DFT results

2H-AlN, Li$_{\mathrm{Al}}$-Ge$_{\mathrm{Al}}$ complex, charge 0, spin 1/2, about Cs symmetry, nucleus: Al with 4 N at 1.89 to 1.90 Å, 2.82 Å from the atom with the most spin | hybrid DFT (HSE06) (remark: the isotropic part lacks core polarization) | smallest-magnitude principal value of the ²⁷Al hyperfine tensor: 5.91 MHz | intermediate-magnitude principal value of the ²⁷Al hyperfine tensor: 5.91 MHz | principal ²⁷Al hyperfine coupling of largest magnitude: 7.07 MHz